At the DFT (r2SCAN) level, a free-standing 0.66 nm thick (100) film of cubic cobalt monosilicide (CoSi) (space group P2₁3, #198) (12 atomic planes, top and bottom Co/Si-terminated and truncated 0.87 Å above the next Co/Si plane, ordered Cl adatoms on the top face at a coverage of 5.2 nm⁻², 300 K, in-plane transport along the less conducting <100> axis) (remark: not checked against measurements; a lower magnetic state may have been missed; magnetic here, unlike the bulk, perhaps spuriously; functionals differ widely on its moments; very sensitive to the Fermi level) shows a ballistic conductance per width of 1.31 G₀/nm, a ballistic conductance per cross-sectional area of 0.154 ×10¹⁵ S/m², a ratio to the bulk's ballistic conductance per area of 2.34, a ratio to the bulk's conductivity (at the same constant relaxation time) of 2.41, a share of the ballistic conductance in the majority spin channel of 73 % and a ratio to the clean film's ballistic conductance (along the same crystal direction) of 0.407.
According to DFT (r2SCAN), a Zn atom (bonded to 4 O; 3.03 Å from the defect) at interstitial H (charge -1; as a hydroxyl; nearest metals Zn at 2.4 Å, Zn at 2.5 Å, Zn at 2.6 Å, Zn at 2.6 Å and Zn at 2.8 Å) in a-Ga-Zn-O (cation ratio Ga:Zn = 1:5) (remark: such values missed their lab check; a learned potential made the glass; it may ionize in a larger cell; metals trap two of the electrons, and in HSE06 such forms are almost never as stable as charge +1; includes a lasting rearrangement of the glass; the sign means little, as η is near 1) has a quadrupole coupling C_Q of ⁶⁷Zn of 19.2 MHz and a field-gradient asymmetry η of 0.92.
According to r2SCAN ΔSCF on HSE06 geometries, an added F atom (bonded to 2 Si at 1.68 to 1.77 Å with an angle of 167°; 0.3 Å into the amorphous SiO2 from the interface) at a regular Si-Si bond with added F (charge +1; 0.2 Å into the amorphous SiO2 from the interface) in a stack of SiO₂ layer on the (001) surface of silicon (remark: atoms' shifts narrowly missed their lab check; one small model of the interface) has a core-level F 1s binding energy (from the valence band maximum of Si, calibrated to one measured line) of 688.99 eV.
At the PBEsol on HSE06 geometries level, the S_C defect in 4H-silicon carbide (4H polytype, charge +1, spin 1/2, on the hexagonal site of C, about Cs symmetry, nucleus: S with 4 Si at 2.18 to 2.31 Å, part of the defect, 2.31 Å from the atom with the most spin) shows a quadrupole coupling eQVzz/h of ³³S of 4.39 MHz and a net spin on the atom (in its Voronoi cell) of 0.024 electrons.
At the rev-vdW-DF2//r2SCAN+rVV10 level, the reaction O-H* + Ti(NMe2)4 → O-Ti(NMe2)3* + HNMe2 (first ligand exchange) on GaN(0001) with OH on 75% and H₂O on 25% of the top-layer Ga atoms (in-plane supercell area 1.05 nm²) (remark: not checked against measurements; the polar slab has an unscreened field) shows an adsorption energy before reaction (negative if bound) of -0.64 eV.
According to r2SCAN+rVV10 on rescaled r2SCAN geometries, C trapped at a vacancy of Ir in tetragonal iridium oxide (IrO₂) (space group P4₂/mnm, #136) (C coordinated by 3 O, vacancy formation energy included, referenced to diamond and elemental Ir) (remark: not checked against measurements) has a solution energy (without zero-point energy) of 2.53 eV.
According to harmonic transition-state theory on optB88-vdW//rev-vdW-DF2, the bond-breaking step HCHO* → CH₂* + oxygen adatom on rhodium (111) with a preadsorbed PF₃ density of 3.0 nm⁻² (slab cell with a surface area of 1.01 nm²) (remark: the same calculation in rev-vdW-DF2 missed its lab check on clean surfaces' barriers) has a log10 of the forward rate constant in s⁻¹ (200 °C) of 2.5, a log10 of the forward rate constant in s⁻¹ (300 °C) of 4.4, a log10 of the forward rate constant in s⁻¹ (400 °C) of 5.8 and a log10 of the backward rate constant in s⁻¹ (300 °C, per site at unit coverages) of 2.3.
At the DFT (r2SCAN) level, an O atom (bonded to 3 Ga; 3.97 Å from the defect) at an O vacancy with one H 3.5 Å away (charge -1; as H on metal; the missing O was bonded to 2 Ga and 1 Zn; the metals nearest to the vacant site are Ga at 1.3 Å, Ga at 1.8 Å, Zn at 2.1 Å, Ga at 3.2 Å and Ga at 3.5 Å) in amorphous Ga-Zn oxide (Ga:Zn = 2:1) (remark: not checked against measurements; a learned potential made the glass; metals trap two of the electrons; without the cell's charged background, about 0.2 eV higher per unit of positive charge; with the core hole its sign may differ) shows an initial-state O 1s binding-energy shift (relative to its element's mean in the defect-free film) of 0.36 eV and an initial-state O 1s binding-energy shift (relative to the same atom without the defect) of -0.03 eV.
According to HSE06-D3(BJ), the band of the Si-O stretch of O bonded to Hf and Si (mixed with the Hf-O stretch of O bonded to Hf and Si; one mode per cell) at the reacting site before the step O-HfBr3* + H2S → O-HfBr2(SH)* + HBr (earlier: HfBr4 binds at O-H and loses Br as HBr) on α-cristobalite SiO2(101) with 4.9 single silanols per nm² (1.6 nm² cell) has a mean length of the stretching bonds of 1.618 Å.
At the r2SCAN on r2SCAN+rVV10 geometries level, a C atom (bonded to 3 H and C; 4.4 Å above the adsorbate-free surface's top heavy atom) of intact adsorbed acetylacetone (enol) on HfO₂(001) (monoclinic, hydroxylated, bridging OH at 7.6 nm⁻²) (surface coverage 0.95 nm⁻²) (remark: at best metastable, as a reacted form is lower) shows a Bader charge of C (ground state) of 0.07 e, a Bader charge of C (with the core hole, counting its charge) of -1.10 e and an adsorbate's gain of Bader electrons with the core hole (which overstates the charge transfer) of 0.10.
At the PBEsol (partly with r2SCAN force constants) + T-matrix and Boltzmann transport level, the P_N defect in β-silicon nitride (defect in charge state -2 on the 6h N site, P in off-site relaxation, free carriers not counted as phonon scatterers, 1×10²⁰ cm⁻³, directional average) (remark: the same calculation in r2SCAN missed its lab check on dopants that give free carriers; this method makes the pure crystal's conductivity far too high) shows a lattice thermal conductivity at 300 K (with only the defect's mass change) of 135 W/(m K).
At the HSE06 on r2SCAN geometries level, In on Ga's site at the P core of the 90° Shockley partial in cubic gallium phosphide (GaP) (space group F4̄3m, #216) (Burgers vector 1/6⟨112⟩, line along ⟨110⟩, glide plane (111), core structure: glide set, with the double-period reconstruction, one defect per 15.4 Å of line) (remark: the same calculation in r2SCAN missed its lab check in Si; the core shifts or is rebuilt, so it depends on the defects' spacing; includes the potential of a charged line, which depends on the cell) shows a binding energy to the dislocation (positive if they attract, Fermi level at mid-gap, charge -2 at the core and 0 in the bulk) of 0.45 eV.